First-principles data

Q: What does r²SCAN+U shifted to the HSE06 gap give for Co6 O25 Sr12 Zn2 (#12)?
A: The energy at which direct absorption first reaches 10 per micrometre is 1.97 eV and the ideal solar conversion efficiency of a 0.5 micron thick PV cell without phonon-assisted absorption is 18.2 %.

Task: estimate the r²SCAN shifted to the HSE06 gap result for F6 K1 Np1 (#225).
Answer: energy at which direct absorption first reaches 10 per micrometre 6.70 eV, direct absorption coefficient at 589 nm 0.00 per μm and ideal solar conversion efficiency of a 0.5 micron thick PV cell without phonon-assisted absorption 0.0 %

Task: estimate the r²SCAN shifted to the HSE06 gap result for TlCuTcF6 (P312).
Answer: energy at which direct absorption first reaches 10 per micrometre 1.88 eV and ideal solar conversion efficiency of a 0.5 micron thick PV cell without phonon-assisted absorption 18.5 %

Q: What does r²SCAN+rVV10 shifted to the HSE06 gap give for Cs₂CuCmCl₆ (#225)?
A: The energy at which direct absorption first reaches 10 per micrometre is 4.63 eV, the direct absorption coefficient at 589 nm is 0.00 per μm and the ideal solar conversion efficiency of a 0.5 micron thick PV cell without phonon-assisted absorption is 0.0 %.